DFT results

crystal  theory  remark  thermochemical threshold Eth(0 K) [eV]
gas-phase ion-pair dissociation e⁻ + PbOCl → PbO⁺ + Cl⁻ + e⁻  ωB97M-V//ωB97X-D3(BJ)  not checked against measurements  7.44